{"formula": "Tl6SiCS7", "sg": "#146", "xc": "r2SCAN+rVV10", "magnetization M [μ_B/atom]": 0.00}
{"formula": "CsHf3Sb2", "sg": "#164", "xc": "r2SCAN+rVV10", "magnetization M [μ_B/atom]": 0.00}
{"formula": "As2S9", "sg": "#150", "xc": "r2SCAN+rVV10", "magnetization M [μ_B/atom]": 0.00}
{"formula": "NbCuSi", "sg": "#189", "xc": "r²SCAN", "magnetization M [μ_B/atom]": 0.00}
{"formula": "NaYSiO4", "sg": "#62", "xc": "r²SCAN", "magnetization M [μ_B/atom]": 0.00}
{"formula": "Li13Zn11N12", "sg": "#156", "xc": "r²SCAN", "magnetization M [μ_B/atom]": 0.00}
{"formula": "Hf3Hg4B4", "sg": "P-3m1", "xc": "r²SCAN", "magnetization M [μ_B/atom]": 0.00}
{"formula": "K2Ir8BeAl5Ge2", "sg": "#139", "xc": "r²SCAN", "magnetization M [μ_B/atom]": 0.00}
{"formula": "Ge4Ir4O5", "sg": "#2", "xc": "r²SCAN", "remark": "the magnetic order is undecided", "magnetization M [μ_B/atom]": 0.05}
{"formula": "Pt4Si3As", "sg": "P21", "xc": "PBEsol", "magnetization M [μ_B/atom]": 0.00}
{"formula": "Ba2ThSn2P4", "sg": "#164", "xc": "r2SCAN+rVV10", "magnetization M [μ_B/atom]": 0.00}
{"formula": "NbTcTe", "sg": "F-43m", "xc": "r²SCAN", "magnetization M [μ_B/atom]": 0.00}